Calculated properties

Q: What does DFT-r2SCAN give for C$_3$OTi$_4$ (space group R$\bar{3}$m, no. 166)?
A: The density of states within about 0.2 eV of the Fermi energy is 0.378 states/eV per atom.

Q: What does DFT-r2SCAN give for Cd$_5$S$_3$SeTe (space group R3m, no. 160) (remark: doubtful)?
A: The density of states within about 0.2 eV of the Fermi energy is 0.111 states/eV per atom.

Q: What does PBEsol+D3(BJ) give for Cu4ZnAl (space group C2/m)?
A: The density of states within about 0.2 eV of the Fermi energy is 0.271 states/eV per atom.

Q: What does HLE17 give for Mn2GaAl (space group P4/mmm)?
A: The density of states within about 0.2 eV of the Fermi energy is 0.564 states/eV per atom, the ⟨v$_F$⟩ is 4.477 10⁵ m/s, the spin polarization P close to the Fermi level is -52.35 % and the maximum site-projected spin moment is 3.287 μB.

Q: What does DFT-r2SCAN give for BaWAs3 (space group C2/m)?
A: The density of states within about 0.2 eV of the Fermi energy is 0.359 states/eV per atom.

Task: estimate the DFT (LDA) result for Pt$_3$S$_2$Se$_3$Te (space group Cm, no. 8) (under biaxial strain of -1.5% in the (010) plane).
Answer: density of states within about 0.2 eV of the Fermi energy 0.211 states/eV per atom

Q: What does MS2 give for AgNiS$_2$ (space group P6$_3$/mmc, no. 194) (under biaxial strain of +0.75% in the (0001) plane)?
A: The density of states within about 0.2 eV of the Fermi energy is 0.636 states/eV per atom.

Q: What does vdW-DF2 give for Al$_2$OSc$_6$ (space group Fm$\bar{3}$m, no. 225)?
A: The density of states within about 0.2 eV of the Fermi energy is 1.170 states/eV per atom, the Voigt–Reuss–Hill shear modulus is 43.95 GPa, the Young's modulus E in the Hill approximation is 110.6 GPa, the single-crystal elastic constant C11 is 119.6 GPa, the single-crystal elastic constant C12 is 54.49 GPa and the single-crystal elastic constant C44 is 53.76 GPa.

Task: estimate the DFT-PBEsol result for TaCo4Al5 (space group P4/mmm) (+1% biaxial strain in the (001) plane, other dimensions held).
Answer: density of states within about 0.2 eV of the Fermi energy 0.513 states/eV per atom, elastic strain energy 3.363 meV atom⁻¹ and average in-plane stress (tensile positive) 4.168 GPa

Task: estimate the LAK result for InSbSTe2 (space group Cm).
Answer: density of states within about 0.2 eV of the Fermi energy 0.416 states/eV per atom

Task: estimate the GFN1-xTB (tight binding) result for NbPtS2Se2 (space group Pm) (at 2 GPa) (remark: doubtful: it relaxed to a cell whose proportions differ from the given one's by over 8%).
Answer: density of states within about 0.2 eV of the Fermi energy 0.624 states/eV per atom

Q: What does DFT-PBEsol give for Al$_4$Co$_3$Rh (space group P4/mmm, no. 123)?
A: The density of states within about 0.2 eV of the Fermi energy is 0.494 states/eV per atom.

Task: estimate the PBEsol+SOC result for Co$_3$Cu$_2$Ni (space group P4mm, no. 99).
Answer: density of states within about 0.2 eV of the Fermi energy 1.025 states/eV per atom, maximum site-projected spin moment 1.659 μB and largest single-atom μ$_{orb}$ (magnitude) 0.087 μB

Task: estimate the DFT-PBEsol result for BCo$_6$Ta$_2$ (space group Fm$\bar{3}$m, no. 225) (ferromagnetic).
Answer: density of states within about 0.2 eV of the Fermi energy 0.653 states/eV per atom, spin polarization P close to the Fermi level -30.24 % and maximum site-projected spin moment 0.169 μB

Q: What does mBEEF give for Hf3TiPt6 (space group Amm2)?
A: The density of states within about 0.2 eV of the Fermi energy is 0.479 states/eV per atom.

Task: estimate the LAK result for CrNb$_5$ (space group Cmmm, no. 65).
Answer: density of states within about 0.2 eV of the Fermi energy 1.195 states/eV per atom

Task: estimate the DFT-PBEsol result for Gd$_2$O$_2$Sc (space group I4/mmm, no. 139).
Answer: density of states within about 0.2 eV of the Fermi energy 0.900 states/eV per atom, spin polarization P close to the Fermi level -0.55 % and maximum site-projected spin moment 6.841 μB

Q: What does SOGGA11 give for GeLuO$_6$Te (space group P312, no. 149) (remark: doubtful: the average over energy may be far from the value at the Fermi level itself, and can even change the other way)?
A: The density of states within about 0.2 eV of the Fermi energy is 0.522 states/eV per atom.

Q: What does DFT-PBEsol give for N$_2$Zn$_3$ (space group I4/mmm, no. 139)?
A: The density of states within about 0.2 eV of the Fermi energy is 0.101 states/eV per atom.

Q: What does SOGGA11 give for AlFeSn (space group I4mm, no. 107) (under biaxial strain of +0.75% in the (001) plane)?
A: The density of states within about 0.2 eV of the Fermi energy is 0.221 states/eV per atom, the ⟨v$_F$⟩ is 5.357 10⁵ m/s, the spin polarization P close to the Fermi level is 89.24 %, the maximum site-projected spin moment is 1.202 μB, the elastic strain energy is 0.335 meV atom⁻¹ and the average in-plane stress (tensile positive) is 0.702 GPa.

Q: What does r²SCAN+rVV10 give for Ti3S3Se2Te (space group P3m1)?
A: The density of states within about 0.2 eV of the Fermi energy is 0.288 states/eV per atom.

Task: estimate the AM05 result for Ru$_2$Si (space group P6$_3$/mmc, no. 194).
Answer: density of states within about 0.2 eV of the Fermi energy 1.343 states/eV per atom

Q: What does DFT-r2SCAN give for B$_2$Hf$_3$ (space group P4/mbm, no. 127) (in the Ta$_3$B$_2$ lattice)?
A: The density of states within about 0.2 eV of the Fermi energy is 0.768 states/eV per atom, the Voigt–Reuss–Hill shear modulus is 141.4 GPa, the Young's modulus E in the Hill approximation is 362.1 GPa, the single-crystal elastic constant C11 is 463.3 GPa, the single-crystal elastic constant C12 is 165.9 GPa and the single-crystal elastic constant C13 is 204.3 GPa.

Q: What does HLE17 give for Hf$_2$InTi$_2$ (space group Pmmm, no. 47) (under biaxial strain of +2% in the (001) plane)?
A: The density of states within about 0.2 eV of the Fermi energy is 1.235 states/eV per atom.